DFT results

Calculations on trigonal RuCo (P3m1) ((0001) biaxial strain, ε = -1%) with PBEsol yield a net moment of 0.53 μB/atom.